{"formula": "a-Sb45Se55", "xc": "r2SCAN+rVV10", "remark": "a learned potential made the glass; this method failed its lab check; its conductivities tend to be low", "vibrational thermal conductivity at 600 K in the Allen–Feldman model [W m-1 K-1]": 0.176}
{"formula": "amorphous Co56Fe22Nb17B5", "xc": "DFT-r2SCAN", "remark": "a learned potential made the glass", "specific heat capacity in the harmonic approximation at 100 K [kJ/(kg K)]": 0.221, "specific heat capacity in the harmonic approximation at 150 K [kJ/(kg K)]": 0.296, "specific heat capacity in the harmonic approximation at 200 K [kJ/(kg K)]": 0.335, "specific heat capacity in the harmonic approximation at 250 K [kJ/(kg K)]": 0.357, "specific heat capacity in the harmonic approximation at 300 K [kJ/(kg K)]": 0.370, "specific heat capacity in the harmonic approximation at 400 K [kJ/(kg K)]": 0.384}
{"formula": "a-Sb29Ge9Te62", "xc": "r2SCAN+rVV10", "remark": "a learned potential made the glass", "specific heat capacity in the harmonic approximation at 500 K [kJ/(kg K)]": 0.204, "specific heat capacity in the harmonic approximation at 600 K [kJ/(kg K)]": 0.205}
{"formula": "amorphous La36Si36Mg22Ti6 oxynitride with 23% N", "xc": "DFT-HSE06", "remark": "a learned potential made the glass", "calculated Eg including tail states [eV]": 3.922}
{"formula": "amorphous Ge12Sn11Te39Se38", "xc": "r2SCAN+rVV10", "remark": "a learned potential made the glass; this method failed its lab check; its conductivities tend to be low", "vibrational thermal conductivity at 600 K in the Allen–Feldman model [W m-1 K-1]": 0.136}
{"formula": "amorphous Ti49B31Ta20 alloy", "xc": "DFT-r2SCAN", "remark": "a learned potential made the glass; this method failed its lab check", "total thermal conductivity k (600 K) [W m-1 K-1]": 8.11}
{"formula": "amorphous Hf85W15 oxide", "xc": "r2SCAN+rVV10", "remark": "a learned potential made the glass", "density ρ [g/cm^3]": 8.770, "elastic modulus [GPa]": 119.080, "average cation CN": 6.183, "average nearest-neighbor bond length [Å]": 2.069, "formation energy [eV/atom]": -3.423}
{"formula": "amorphous 60Ta2O5–23La2O3–17Al2O3 (mol%)", "xc": "r2SCAN+rVV10", "remark": "a learned potential made the glass", "electronic dielectric constant": 4.02, "relative permittivity εr (static)": 18.9}
{"formula": "a-As27Si10Ge9Se54", "xc": "r2SCAN+rVV10", "remark": "a learned potential made the glass", "specific heat capacity in the harmonic approximation at 100 K [kJ/(kg K)]": 0.221, "specific heat capacity in the harmonic approximation at 150 K [kJ/(kg K)]": 0.269, "specific heat capacity in the harmonic approximation at 200 K [kJ/(kg K)]": 0.296, "specific heat capacity in the harmonic approximation at 250 K [kJ/(kg K)]": 0.311, "specific heat capacity in the harmonic approximation at 300 K [kJ/(kg K)]": 0.320, "specific heat capacity in the harmonic approximation at 400 K [kJ/(kg K)]": 0.331}
{"formula": "a-Sb33Ge14Te53", "xc": "r2SCAN+rVV10", "remark": "a learned potential made the glass", "mean Born charge of Ge [e]": 2.31, "mean Born charge of Sb [e]": 2.87, "mean Born charge of Te [e]": -2.38}
{"formula": "amorphous 42.9Al2O3–37.1ZrO2–20MgO (mol%)", "xc": "r2SCAN+rVV10", "remark": "a learned potential made the glass; this method failed its lab check; its conductivities tend to be low", "vibrational thermal conductivity at 100 K in the Allen–Feldman model [W m-1 K-1]": 0.493, "vibrational thermal conductivity at 150 K in the Allen–Feldman model [W m-1 K-1]": 0.752, "vibrational thermal conductivity at 200 K in the Allen–Feldman model [W m-1 K-1]": 0.948, "vibrational thermal conductivity at 250 K in the Allen–Feldman model [W m-1 K-1]": 1.09, "vibrational thermal conductivity at 400 K in the Allen–Feldman model [W m-1 K-1]": 1.33, "vibrational thermal conductivity at 500 K in the Allen–Feldman model [W m-1 K-1]": 1.40}
{"formula": "a-Sb45Ge6Se49", "xc": "r2SCAN+rVV10", "remark": "a learned potential made the glass", "electronic dielectric constant": 14.5, "relative permittivity εr (static)": 31.9}
{"formula": "a-B52H20C14Si14 (ρ = 2.063 g/cm³)", "xc": "r2SCAN with HSE06's shift", "remark": "a learned potential made the glass; this method failed a lab check: refractive index", "refractive index at 633 nm": 3.108}
{"formula": "amorphous Hf75Si9Zr9Ta7 oxide", "xc": "r2SCAN+rVV10", "remark": "a learned potential made the glass", "density ρ [g/cm^3]": 8.461, "elastic modulus [GPa]": 141.112, "average cation CN": 6.195, "average nearest-neighbor bond length [Å]": 2.075, "formation energy [eV/atom]": -3.598}
{"formula": "amorphous 36.1In2O3–51.7SnO2–12.2GeO2 (mol%)", "xc": "r2SCAN with HSE06's shift", "remark": "a learned potential made the glass", "refractive index at 633 nm": 2.067}
{"formula": "a-Si0.75Y0.25O0.938N0.625", "xc": "r2SCAN+rVV10", "remark": "a learned potential made the glass", "mean Born charge of N [e]": -2.31, "mean Born charge of O [e]": -1.98, "mean Born charge of Si [e]": 3.17, "mean Born charge of Y [e]": 3.65}
{"formula": "amorphous Hf63Si25La12 oxide", "xc": "r2SCAN with HSE06's shift", "remark": "a learned potential made the glass", "calculated Tauc gap [eV]": 5.745, "refractive index at 633 nm": 1.954}
{"formula": "amorphous Ni61Ta29Si10 alloy", "xc": "DFT-r2SCAN", "remark": "a learned potential made the glass", "specific heat capacity in the harmonic approximation at 100 K [kJ/(kg K)]": 0.160, "specific heat capacity in the harmonic approximation at 150 K [kJ/(kg K)]": 0.207, "specific heat capacity in the harmonic approximation at 200 K [kJ/(kg K)]": 0.232, "specific heat capacity in the harmonic approximation at 250 K [kJ/(kg K)]": 0.245, "specific heat capacity in the harmonic approximation at 300 K [kJ/(kg K)]": 0.253, "specific heat capacity in the harmonic approximation at 400 K [kJ/(kg K)]": 0.262}
{"formula": "amorphous 56Ta2O5–44Sc2O3 (mol%)", "xc": "r2SCAN+rVV10", "remark": "a learned potential made the glass; this method failed its lab check; its conductivities tend to be low", "vibrational thermal conductivity at 600 K in the Allen–Feldman model [W m-1 K-1]": 0.994}
{"formula": "amorphous 56SiO2–27.5TiO2–9.9La2O3–6.6ZrO2 (mol%)", "xc": "r2SCAN+rVV10", "remark": "a learned potential made the glass", "Cahill–Pohl κ_min at 300 K [W m-1 K-1]": 0.97, "high-temperature amorphous limit of thermal conductivity (Cahill–Pohl) [W m-1 K-1]": 1.1, "longitudinal wave velocity [km s⁻¹]": 5.32, "transverse speed of sound [km s⁻¹]": 2.90}
{"formula": "amorphous Ga46Sn39Mg15 oxide", "xc": "r2SCAN with HSE06's shift", "remark": "a learned potential made the glass", "refractive index at 633 nm": 1.945}
{"formula": "amorphous Hf63Al37 oxide", "xc": "r2SCAN+rVV10", "remark": "a learned potential made the glass", "density ρ [g/cm^3]": 7.64}
{"formula": "a-Ge30Sb15Se37Te18", "xc": "r2SCAN+rVV10", "remark": "a learned potential made the glass; its conductivities tend to be high", "Cahill–Pohl κ_min at 300 K [W m-1 K-1]": 0.29, "high-temperature amorphous limit of thermal conductivity (Cahill–Pohl) [W m-1 K-1]": 0.29, "longitudinal wave velocity [km s⁻¹]": 2.42, "transverse speed of sound [km s⁻¹]": 1.33}
{"formula": "amorphous 72HfO2–22.2SiO2–5.8La2O3 (mol%)", "xc": "r2SCAN+rVV10", "remark": "a learned potential made the glass", "density ρ [g/cm^3]": 7.519, "elastic modulus [GPa]": 115.979, "average cation CN": 5.921, "average nearest-neighbor bond length [Å]": 2.093, "formation energy [eV/atom]": -3.565}